1. CoVO4 [Cmcm, No. 63], element: Li: r2SCAN meta-GGA mean binding energy of lithium atoms occupying interstitial voids 3.34 eV per atom, average lithium insertion voltage 3.34 V, volume expansion upon Li insertion 17.0 %, lithium uptake in atoms per formula unit 1, E_hull of the Li-filled phase (that phase excluded from the hull) 12 meV/atom
2. Be2BCN [P63/mmc]: HSE06 hybrid DFT calculated VBM–CBM gap 2.05 eV
3. CsAuHg [P6_3/mmc, No. 194]: r2SCAN meta-GGA net spin moment 0.00 Bohr magnetons per atom
4. La2Pd3Zn14 [R-3m, No. 166]: r2SCAN meta-GGA formation energy per atom -0.43 eV per atom
5. RbMnBr2Cl2 [R-3]: GGA-PBE mean atomic volume 32.1 Å^3/atom
6. KSrSb [P-62m, No. 189]: r2SCAN meta-GGA formation energy per atom -0.92 eV per atom
7. KVB2O6 [Cm, No. 8]: r2SCAN meta-GGA mean atomic volume 12.9 Å^3/atom
8. LaZrF7 [P2_1/m, No. 11]: r²SCAN+rVV10 net spin moment 0.00 Bohr magnetons per atom